Computed values

cubic SrMg₂Y [Fm-3m]
functional: DFT-PBEsol
E_form: -0.01 eV per atom

Cd3ZnSe4 [Amm2]
functional: vdW-DF2
E_form: -0.64 eV per atom

tetragonal Ti₈Fe₃Ni [P422]
functional: DFT-HSE06
E_form: 0.12 eV per atom

SrLuAuS3 [Cmcm]
functional: DFT-PBEsol
E_form: -1.57 eV per atom

monoclinic LuTaSe₄ [C2/c]
functional: PET-OMat-S (machine-learned potential)
E_form: -1.04 eV per atom

rhombohedral MgNbI₄ [R-3m]
functional: DFT-PBEsol
remark: doubtful: it includes the strain energy of another functional's geometry
E_form: -0.77 eV per atom

rhombohedral In₂N [R-3m]
functional: DFT (LDA)
remark: doubtful: it includes the strain energy of another functional's geometry
E_form: 0.12 eV per atom

K2AcLaS4 [P2/m]
functional: MACE-MPA-0 (machine-learned potential)
E_form: -1.91 eV per atom

rhombohedral Cd₆S₃Se₂Te [R3m]
functional: vdW-DF2
remark: doubtful: it includes the strain energy of another functional's geometry
E_form: -0.66 eV per atom

rhombohedral CdGaAsS [R3m]
functional: DFT-r2SCAN
E_form: -0.62 eV per atom

rhombohedral In₄S₃ [R-3m]
functional: PET-MAD-S 1.6 (machine-learned potential)
E_form: -0.50 eV per atom

rhombohedral BaSrAuGa [R3m]
functional: DFT-PBEsol
E_form: -0.53 eV per atom

CdCuSb [F-43m]
functional: DFT-HSE06
E_form: -0.07 eV per atom

hexagonal ordered Mg₀.₅Cd₁.₅Pd [P6/mmm]
functional: DFT-r2SCAN
E_form: -0.23 eV per atom

LaPtZn [P-6m2]
functional: PET-OMAD-S (machine-learned potential)
remark: doubtful: it relaxed to a cell whose proportions differ from the given one's by over 8%
E_form: -0.83 eV per atom

trigonal TlGeSbCl₆ [P312]
functional: OFR2
E_form: -0.92 eV per atom

trigonal ordered SnS₁.₅Se₀.₅ [P-3m1]
functional: rVV10
E_form: -0.44 eV per atom

monoclinic Rb₂H₂SSe [Pm]
functional: WC
remark: doubtful: it includes the strain energy of another functional's geometry
E_form: -0.73 eV per atom

cubic Hf₃TiCN₃ [Pm-3m]
functional: OFR2
E_form: -1.78 eV per atom

Sc2Se3 [Pnma]
functional: SevenNet-l3i5 (machine-learned potential)
E_form: -1.59 eV per atom

hexagonal AgCuCo₂O₄ [P-6m2]
functional: DFT-HSE06
E_form: -1.03 eV per atom

orthorhombic HfTaZn [Fmmm]
functional: MACE-MPA-0 (machine-learned potential)
E_form: -0.01 eV per atom

orthorhombic TaTiPd₄Zn₂ [Cmmm]
functional: DFT-PBEsol
remark: doubtful: it relaxed to a cell whose proportions differ from the given one's by over 8%
E_form: -0.49 eV per atom

tetragonal BeCdSi₂As₄ [I-4]
functional: PET-OMAD-S (machine-learned potential)
E_form: -0.12 eV per atom